DFT results

According to DFT (r2SCAN), the potassium aluminum selenide KAlSe2 (space group I4/mcm) (under biaxial strain of +1.2% in the (001) plane) has a mean electron effective mass of 0.24 electron masses.
According to r²SCAN+D4, lanthanum copper oxyselenide (LaCuOSe) (space group P4/nmm) has a mean electron effective mass of 0.56 electron masses.
At the rev-vdW-DF2 level, the hafnium zirconium sulfide Hf4ZrS10 (space group C2/m) (+3% [010]/[001] shear strain) (remark: doubtful) shows a mean electron effective mass of 0.54 electron masses.
At the DFT (r2SCAN) level, MgSiAsP (space group C2) (C2 order) shows a mean electron effective mass of 0.35 electron masses.
At the DFT (r2SCAN) level, the lanthanum aluminum indium oxide La4Al3InO12 (space group P-1) shows a mean electron effective mass of 1.43 electron masses.
At the DFT-PBEsol level, nickel orthotitanate (Ni2TiO4) (space group Fd-3m) shows a mean electron effective mass of 2.56 electron masses.
At the r²SCAN+D3(BJ) level, C8H22N2O20 (space group P-1) (pressurized to 3 GPa) (remark: doubtful) shows a mean electron effective mass of 6.98 electron masses.
According to DFT-PBEsol, the rubidium telluride RbTe (space group Pbam) (remark: doubtful) has a mean electron effective mass of 0.74 electron masses.
According to GLLB-SC, Ge3Si3N8 (space group R3) (-3% axial strain in the [0001] direction) has a mean electron effective mass of 0.37 electron masses.
At the hybrid DFT (HSE06) level, 2H-barium nickel trioxide (under biaxial strain of +1% in the (11-20) plane) (remark: doubtful: the result may have an error that comes from the set-up or the analysis) shows a mean electron effective mass of 1.37 electron masses.
According to rev-vdW-DF2, As2S2Se (space group R3m) (under biaxial strain of +0.5% in the (0001) plane) has a mean electron effective mass of 0.19 electron masses.
At the hybrid DFT (HSE06) level, Cs4BeAsP (space group R3m) shows a mean electron effective mass of 0.32 electron masses.
At the hybrid DFT (HSE06) level, the magnesium cadmium zinc telluride MgCd3Zn2Te6 (space group P3m1) shows a mean electron effective mass of 0.12 electron masses.
According to optB86b-vdW, helium (He) (space group Fm-3m) (pressurized to 4.5 GPa) has a mean electron effective mass of 0.88 electron masses.
At the TASK level, Ga4Al3N2As5 (space group Imm2) shows a mean electron effective mass of 0.15 electron masses.
At the hybrid DFT (HSE06) level, the uranium cadmium oxide UCdO4 (space group R-3m) (remark: doubtful) shows a mean electron effective mass of 3.05 electron masses.
At the DFT-PBEsol level, Li7TaO6 (space group R3) (+0.5% biaxial strain in the (10-10) plane) (remark: doubtful) shows a mean electron effective mass of 2.40 electron masses.
At the HSE06+D3(BJ) level, In2SSeTe (space group Pm) shows a mean electron effective mass of 0.15 electron masses.
At the DFT (r2SCAN) level, AgLi2AsTe4 (space group I-42m) shows a mean electron effective mass of 0.24 electron masses.
According to PBEsol+D3(BJ), C8H12 (space group C2/c) (pressurized to 4 GPa) has a mean electron effective mass of 1.11 electron masses.
At the r²SCAN+D3(BJ) level, C12H10P2Te2 (space group P1) (pressurized to 2 GPa) shows a mean electron effective mass of 2.05 electron masses.
At the DFT (r2SCAN) level, Ba4Zr3TiO12 (space group P4/mmm) (at 4 GPa) shows a mean electron effective mass of 0.76 electron masses.
At the hybrid DFT (HSE06) level, Ca2MnS3 (space group P-3m1) (on the lattice of Ca2MgS3) shows a mean electron effective mass of 0.41 electron masses.
At the r²SCAN+rVV10 level, MnN2S2 (space group P-3m1) (remark: doubtful) shows a mean electron effective mass of 0.77 electron masses.